Calculated properties

HSE predicts that a neutral Bi vacancy in hexagonal Bi<sub>3</sub>Au<sub>3</sub>Ba (space group #176) (28-atom cell) has a DOS near E<sub>F</sub> (about ±0.4 eV) of 0.305 states/eV per atom.
HISS predicts that orthorhombic GaMgNO (100) (space group #29) (14.0 Å film) has a computed VBM–CBM gap of 3.6 eV.
HSE predicts that the (101) surface of SrPd4Si4 (space group I4/m) (8.0 Å film) has a workfunction of 4.5 eV.
r²SCAN predicts that orthorhombic Ru<sub>3</sub>TiSc<sub>2</sub>Si<sub>3</sub> (010) (space group #38) (5.8 Å film) has a γ<sub>surf</sub> of 2.3 J/m2.
GGA-PBEsol predicts that Ti substituting for In in HgInAsSe (space group R3m) (1 in 7) has a net spin magnetic moment per cell of 0.926 μ_B and a maximum local spin moment of 0.625 μ_B.
r²SCAN gives rhombohedral ordered InTe<sub>0.5</sub>Se<sub>0.5</sub> (space group #166) a DOS near E<sub>F</sub> (about ±0.4 eV) of 0.445 states/eV per atom.
r²SCAN gives a neutral interstitial F atom in rhombohedral SnCdO<sub>3</sub> (space group #161) (40-atom cell) a net spin magnetic moment per cell of 1 μ_B and a maximum local spin moment of 0.325 μ_B.
DFT-LDA predicts that tetragonal Ir<sub>2</sub>MoHg (space group #123) has a computed VBM–CBM gap of 0.0 eV.